Computed values

When V_O near the a-SiO2/a-InGaZnO4 interface (0.1 Å into the amorphous SiO2 from interface 2, at a site bonded to 2 In + 1 Si, Fermi level at the VBM of amorphous InGaZnO4, against O2 molecules) is calculated with HISS (remark: one site in one model; not checked against measurements), the ΔEf, charge state +1 is 3.08 eV and the ΔEf, charge state 0 is 5.11 eV.
When an In atom (with a share of the trapped electrons; neighbours O at 2.16, 2.35, 2.35 and 2.64 Å; nearest metal Ga at 3.28 Å; 3.98 Å from the defect) at interstitial H (charge -1; as a hydroxyl; nearest metals In at 2.4 Å, Zn at 2.5 Å, Ga at 2.6 Å, Zn at 2.9 Å and In at 3.0 Å) in InGaZnO4 in the amorphous state is calculated with r²SCAN ΔSCF (remark: not checked against measurements; a learned potential made the glass; the structure isn't a minimum in HSE06; it may ionize in a larger cell; metals trap two of the electrons, and in HSE06 such forms are almost never as stable as charge +1; without the cell's charged background, about 0.2 eV higher per unit of positive charge), the In 3d core-level binding energy shift relative to the In average in the defect-free film is -0.78 eV.
When an ordered monolayer of the sulfonic acid C18H38O3S (R-SO3H → RSO3* + H*, R = octadecyl, H* on a surface anion) on clean (111) facet of Cu2O (3.23 molecules per nm², 1 per cell) is calculated with rev-vdW-DF2 (remark: a non-stoichiometric surface may be more stable; includes a rearrangement of the surface), the gauche defect count of the molecular tails is 0 per cell, the mean molecule–substrate bond count is 1 per molecule and the distance from the adsorbed molecule's O to the surface Cu it is bonded to is 1.86 Å.
We ran hybrid DFT (HSE06) on the oxygen vacancy in an orthorhombic Hf0.5Zr0.5O2 capacitor with TiN(111) electrodes and 5.6 additional oxygen atoms per nm² (4.1 Å from the electrode's outer plane at interface 1, in the orthorhombic Hf0.5Zr0.5O2, at a site bonded to 2 Hf + 2 Zr, 6.3×10¹³ per cm²) (remark: one site in one model; another form of the defect shifts it differently; includes a false magnetism of the electrode; only its sign was checked against measurements) and found that its change in the barrier to electrons at the gate electrode (positive when the effective work function goes up) is 0.22 eV.